Computed values

formula  space group  system  functional  remark  net magnetic moment μ [μ_B/atom]
Ag$_{2}$Fe$_{3}$Ge  R-3m, No. 166  -  r2SCAN meta-GGA  not the ground state  1.3
Co3Ga  Pm-3m  -1% biaxial strain in the (001) plane  PBEsol+SOC  -  1.0
Mn3Fe3Pt2Ni2  P4mm  at 6 GPa  HSE03  -  2.3
Co4CuIn5  P4/mmm  -  optB86b-vdW  -  0.1